According to transition-state theory on r2SCAN+rVV10 (no better than guessing on published processes), the initial uptake of (2,4-dimethylpentadienyl)(ethylcyclopentadienyl)ruthenium with no inhibitor on clean Ru(0001) compared with amorphous HfO$_{2}$ with an OH density of 6.7 nm⁻² (precursor partial pressure 10 Pa) (remark: this method missed its lab check on sticking probabilities; first steps on ideal surfaces, not a film's selectivity; one patch of a glass that a learned potential made; this approach missed its lab check on selectivity; uptake on Ru(0001) may be too high) has a decadic logarithm of the uptake rate ratio r(Ru(0001))/r(HfO$_{2}$) at 250 °C of 6.2 and a decadic logarithm of the uptake rate ratio r(Ru(0001))/r(HfO$_{2}$) at 350 °C of 6.2.